Ba2SnBi2 (1 0 0) surface [P4/mbm, #127], 21.0 Å film
functional: PET-OMAD-S (machine-learned potential)
remark: doubtful: the cells may differ in a second way, such as a distortion that only some of them made, so their differences needn't come from the stated change
surface energy: 0.32 J/m²

CuSbTe (0 0 1) surface [Pnma, #62], 9.0 Å film
functional: HSEsol
theoretical band gap: 0.00 eV

Mn2CoZn [P4mm, #99], Ir_Co center, 1 in 8
functional: MACE-MPA-0 (machine-learned potential)
substitution energy: -0.38 eV

Ba4Au3 [C2/m, #12]
functional: r2SCAN meta-GGA
elastic Debye temperature: 111.6 K

Pd7AuNi4Zn4 [Fd-3m, #227], far pair
functional: PET-OMat-S (machine-learned potential)
remark: doubtful: the cells may differ in a second way, such as a distortion that only some of them made, so their differences needn't come from the stated change
interaction energy of the pair (negative for attraction): 0.015 eV

rhombohedral BiAlO3, Li_Bi center, 1 in 8
functional: r2SCAN-L
remark: doubtful: it includes the strain energy of another functional's geometry
substitution energy: 1.57 eV

TaNbW2 [F-43m]
functional: HISS
density of states within about 0.4 eV of the Fermi level: 0.617 states/eV per atom

Sr4IrO6 [R-3c], Nb substituting for Ir, 1 in 4
functional: DFT-LDA
net spin moment of the cell: 2 μB
largest spin moment on one atom: 0.531 μB